First-principles data

Crystal  Symmetry  System  Method  Remark  Ground-state charge of the core-segregated defect with EF at the middle of the band gap [e]  Most stable charge state in the bulk with the Fermi level at mid-gap [e]  (+1/0) transition level above the bulk valence band maximum for the defect at the dislocation core [eV]  (0/-1) transition level above the bulk valence band maximum for the defect at the dislocation core [eV]
GaAs  F-43m  Te on As's site at the perfect screw dislocation, Burgers vector 1/2⟨110⟩, line along ⟨110⟩, core structure: glide set, reconstructed with a double period, one defect per 16.0 Å of line  HSE06 on r2SCAN geometries  not checked against measurements  1  1  0.82  0.88